First-principles data

| Formula | System | Functional | Remark | Core-level O 1s binding-energy shift (relative to its element's mean in the defect-free film) [eV] |
|---|---|---|---|---|
| low-density amorphous InGaZnO4 (5.24 g/cm³) | O atom (neighbours Zn at 1.88 Å (which has 4 O), Zn at 1.93 Å (4 O), In at 2.01 Å (5 O); 2.99 Å from the defect) at an O vacancy holding one H (charge +1; as H on metal; the missing O was bonded to 2 In and 2 Zn; nearest metals In at 2.2 Å, Zn at 2.3 Å, Zn at 3.2 Å, In at 3.3 Å and Ga at 3.5 Å) | LAK ΔSCF on r²SCAN geometries | not checked against measurements; a learned potential made the glass; includes a lasting rearrangement of the glass; without the cell's charged background, about 0.2 eV higher per unit of positive charge | -0.65 |